gaseous WClBr4⁺, cation of: tetrabromochlorotungsten by ωB97M-V//ωB97X-D3(BJ) → 2S+1 (ground state) 1
gaseous MnCp(CO)2(py), py: pyridine by ωB97M-V//PBE0-D3(BJ) → ground-state 2S+1 1
gaseous TiH3⁻, anion of: titanium trihydride by ωB97M-V//ωB97X-D3(BJ) → 2S+1 (ground state) 3
gaseous V(NEtMe)3, name: tris(ethylmethylamido)vanadium by ωB97M-V//ωB97X-D3(BJ) → 2S+1 (ground state) 3
gaseous SnMe2(iPr)⁺, cation of: isopropyldimethyltin by ωB97M-V//ωB97X-D3(BJ) → 2S+1 (ground state) 1
gaseous SnF⁻, anion of: tin monofluoride by ωB97M-V//ωB97X-D3(BJ) → 2S+1 (ground state) 3
gaseous O2, name: oxygen by ωB97M-V//ωB97X-D3(BJ) → 2S+1 (ground state) 3
gaseous RuOF, name: fluorooxoruthenium by ωB97M-V//ωB97X-D3(BJ) (remark: a ground state's spin is unsure) → 2S+1 (ground state) 2
gaseous In(SH), name: (sulfanyl)indium by ωB97M-V//ωB97X-D3(BJ) → 2S+1 (ground state) 1
gaseous Fe(Me-amd)2, Me-amd: N,N'-dimethylacetamidinato by ωB97M-V//PBE0-D3(BJ) (remark: a ground state's spin is unsure) → ground-state 2S+1 5
gaseous CoHF2⁺, rearranged, cation of: difluorohydridocobalt by ωB97M-V//ωB97X-D3(BJ) → 2S+1 (ground state) 4
gaseous Ta(NH2)2, name: diamidotantalum by ωB97M-V//ωB97X-D3(BJ) → 2S+1 (ground state) 2
gaseous Rh(O2CH), name: (formato)rhodium by ωB97M-V//ωB97X-D3(BJ) → 2S+1 (ground state) 3
gaseous SbBr⁻, anion of: antimony monobromide by ωB97M-V//ωB97X-D3(BJ) → 2S+1 (ground state) 2
gaseous GeCl2(OiPr)⁺, cation of: dichloro(isopropoxo)germanium by ωB97M-V//ωB97X-D3(BJ) (remark: the ion is at best metastable) → 2S+1 (ground state) 1
gaseous Zr(OtBu)⁻, anion of: (tert-butoxo)zirconium by ωB97M-V//ωB97X-D3(BJ) → 2S+1 (ground state) 3
gaseous Mn(allyl)2 by ωB97M-V//PBE0-D3(BJ) (remark: a ground state's spin is unsure) → ground-state 2S+1 4
gaseous MoF2(OH)⁺, cation of: difluoro(hydroxo)molybdenum by ωB97M-V//ωB97X-D3(BJ) → 2S+1 (ground state) 3
gaseous FeCl2(CO)3⁺, cation of: tricarbonyldichloroiron by ωB97M-V//ωB97X-D3(BJ) (remark: a ground state's spin is unsure) → 2S+1 (ground state) 6
gaseous Fe(nacnac)2, nacnac: N,N'-dimethyl-2,4-pentanediiminato by ωB97M-V//PBE0-D3(BJ) (remark: a ground state's spin is unsure) → ground-state 2S+1 5
gaseous TaI3⁺, cation of: tantalum triiodide by ωB97M-V//ωB97X-D3(BJ) → 2S+1 (ground state) 2
gaseous Mo(CO)⁺, cation of: carbonylmolybdenum by ωB97M-V//ωB97X-D3(BJ) → 2S+1 (ground state) 6